Simulation summary

Within MACE-MPA-0 (machine-learned potential), In2Al2P3Sb in Pm is found to have a volume of 25.4 Å3/atom.